Computed values

Sb₂SSeTe [Pm, No. 6] was studied in PBE+D3(BJ) (remark: doubtful: the gap is so narrow that the bands may be crossed or inverted), where its calculated electronic band gap equals 0.09 eV.

ZnMgSiS₄ [Imma, No. 74] was studied in PBEsol, where its calculated electronic band gap equals 0.38 eV.

the GaIn₂P₃ (010) surface [Imm2, No. 44] (6.1 Å thick film) was studied in PBEsol, where its calculated electronic band gap equals 0.52 eV.

The (100) surface of matlockite-type SrFBr [P4/nmm] (10.4 Å film) was studied in PBE0@PBE, where its calculated electronic band gap equals 6.00 eV.